interstitial H in amorphous In-Zn oxide (In:Zn = 1:5), charge -1, with H bonded to Zn at 1.71 Å, In at 1.90 Å, and 2.39 Å from the nearest O
functional: r²SCAN
remark: a learned potential made the glass; this method's wavenumbers just missed their lab check
wavenumber of the stiffest harmonic H mode: 1435 cm-1
q$_{Bader}$(H): -0.43 e

O vacancy capturing one H in amorphous Ga-Zn-O (Ga:Zn = 5:1), q = -1, d(H–Ga) = 1.54 Å, d$_{min}$(H···O) = 2.61 Å
functional: r²SCAN
remark: a learned potential made the glass; this method's wavenumbers just missed their lab check
wavenumber of the stiffest harmonic H mode: 2002 cm-1
q$_{Bader}$(H): -0.38 e